{"compound": "ordered Ta₀.₂₅Nb₀.₇₅P", "space_group": "P1", "system": "P1 order with 44% unlike pairs", "method": "DFT (PBE)", "theoretical density [g/cm³]": 7.596, "mean nearest-neighbour (NN) spacing [Å]": 2.538, "lattice parameter a [Å]": 6.183, "b [Å]": 6.683, "cell length c [Å]": 7.471}
{"compound": "Zr₃As", "space_group": "P6₃/mmc", "method": "r2SCAN meta-GGA", "theoretical density [g/cm³]": 7.182, "mean nearest-neighbour (NN) spacing [Å]": 3.004, "lattice parameter a [Å]": 6.056, "cell length c [Å]": 5.074, "mean distance between the arsenic site and the 12 closest atoms [Å]": 3.049}
{"compound": "HfSiC₂", "space_group": "R3m", "method": "DFT (PBEsol)", "theoretical density [g/cm³]": 7.339, "mean nearest-neighbour (NN) spacing [Å]": 1.965, "lattice parameter a [Å]": 3.288, "cell length c [Å]": 16.72, "mean distance between the hafnium site and the 4 closest atoms [Å]": 2.128}
{"compound": "Cu₂AlB₂", "space_group": "Cmmm", "method": "DFT (PBE)", "theoretical density [g/cm³]": 5.429, "mean nearest-neighbour (NN) spacing [Å]": 2.021, "lattice parameter a [Å]": 3.090, "b [Å]": 10.12, "cell length c [Å]": 3.439, "mean distance between the copper site and the 6 closest atoms [Å]": 2.418}
{"compound": "WNbSe4", "space_group": "P-3m1", "method": "PBE+D3(BJ)", "theoretical density [g/cm³]": 8.002, "mean nearest-neighbour (NN) spacing [Å]": 2.564, "lattice parameter a [Å]": 3.348, "cell length c [Å]": 25.34, "mean distance between the niobium site and the 6 closest atoms [Å]": 2.580}
{"compound": "ordered ReSe₁.₅Te₀.₅", "space_group": "Pmn2₁", "method": "PBE+D3(BJ)", "theoretical density [g/cm³]": 10.16, "mean nearest-neighbour (NN) spacing [Å]": 2.554, "lattice parameter a [Å]": 3.257, "b [Å]": 13.13, "cell length c [Å]": 5.633, "mean distance between the rhenium site and the 6 closest atoms [Å]": 2.579}
{"compound": "Te₂MoO₉", "space_group": "P3̄m1", "method": "DFT (PBE)", "theoretical density [g/cm³]": 4.951, "mean nearest-neighbour (NN) spacing [Å]": 1.901}
{"compound": "Ag₅CuBi₂", "space_group": "Pmm2", "method": "DFT (PBEsol)", "theoretical density [g/cm³]": 11.01, "mean nearest-neighbour (NN) spacing [Å]": 2.805, "lattice parameter a [Å]": 4.623, "b [Å]": 5.780, "cell length c [Å]": 5.762, "mean distance between the bismuth site and the 12 closest atoms [Å]": 3.097}